r2SCAN+rVV10 gives a bilayer of α-In2Se3-type Ga2Te3 (fourfold side down) in AbBcA CaAbC stacking (sites lettered from the bottom, anions in capitals) (remark: not checked against measurements; rough, as the gap is nearly or fully closed; a layer's own planes slip at some shifts, so it may keep its form only by symmetry) an energy relative to the AbBcA BcCaB stacking of 6.87 meV per unit cell, an out-of-plane potential difference (top minus bottom, in vacuum) of -1216.9 mV and an areal density of electrons transferred from the bottom to the top layer of -13.13 ×10¹² cm⁻².